Simulation summary

r2SCAN run on BaCu6As2(101) surface in No. 123, As termination above Cu finished: WF = 4.07 eV